dicesium oxide (Cs$_{2}$O) in Fm-3m | r2SCAN meta-GGA | net moment 0.0 μB per atom
CuTaO$_{3}$ in C2/m | r2SCAN meta-GGA | net moment 0.0 μB per atom
Ta$_{4}$FeSi in P4/mcc | r2SCAN meta-GGA | net moment 0.0 μB per atom
GaMo3O6 in P1 | r2SCAN meta-GGA | net moment 0.0 μB per atom
Ti$_{2}$Ni$_{3}$Bi$_{3}$ in C2/m | r²SCAN+rVV10 (remark: the magnetic order is undecided) | net moment 0.0 μB per atom
Fe$_{3}$VO$_{6}$ in Pna2$_{1}$ | r2SCAN meta-GGA | net moment 0.3 μB per atom
gallium(III) molybdate (Ga$_{2}$Mo$_{3}$O$_{12}$) in I-42d | r²SCAN+U | net moment 0.0 μB per atom
Ag$_{3}$In(PO$_{4}$)$_{2}$ in C2/m | r2SCAN meta-GGA | net moment 0.0 μB per atom
Rb$_{6}$MgGe$_{8}$ in Fmm2 | HSE06 hybrid DFT | net moment 0.0 μB per atom
Li$_{14}$MgF$_{16}$ in I4/mmm | r2SCAN meta-GGA | net moment 0.0 μB per atom
RuVO$_{5}$ in C2/c | r²SCAN+rVV10 | net moment 0.0 μB per atom
KVMoO$_{6}$ in Cm | r²SCAN+rVV10 | net moment 0.0 μB per atom